crystal  space group  method  remark  ΔH_f [eV per atom]
Cd5SnSTeSe4  Cm  MACE-MPA-0 (machine-learned potential)  -  -0.44
ZrAlFe2Ir2Ga2  P-4m2, tetragonal  MACE-MPA-0 (machine-learned potential)  -  -0.45
ordered GaSe0.5S0.5  P-3m1, trigonal  PET-OMAD-S+D3(BJ) (machine-learned potential)  -  -0.62
Ca-Ag compound Ca2Ag  Pnma, orthorhombic  DFT-r2SCAN  -  -0.21
ordered TiTa0.5Nb0.5CuAl5  I4/mmm, tetragonal  DFT-PBEsol  -  -0.25
CdZnSSe  R3m  DFT-r2SCAN  -  -0.81
Au2SnP2 (gold tin phosphide)  P-3m1, trigonal  AM05  doubtful: it includes the strain energy of another functional's geometry  0.11
RuIrNi2Al4  Pmm2  WC  doubtful: it includes the strain energy of another functional's geometry  -0.74
Pd-Ni-In compound Pd2NiIn  P4/mmm, tetragonal  r2SCAN+rVV10  -  -0.32
Ni-Au-Ga compound Ni3Au2Ga2  R-3m, rhombohedral  BEEF-vdW  -  -0.19
Nb-Cu compound NbCu8  I4/mmm, tetragonal  DFT-r2SCAN  -  0.14
PbSnCdSe3  P21/m  DFT-HSE06  -  -0.51
Mg2NiO3 (magnesium nickel oxide)  Immm, orthorhombic  DFT-r2SCAN  -  -2.44
Cu3BiSe4 (copper bismuth selenide)  P-43m, cubic  DFT-PBEsol  -  -0.15
C28H14F2N4  P-1, triclinic  r2SCAN+D3(BJ)  -  -0.04
PtNi6Au  P4/mmm  DFT (LDA)  doubtful: it includes the strain energy of another functional's geometry  0.03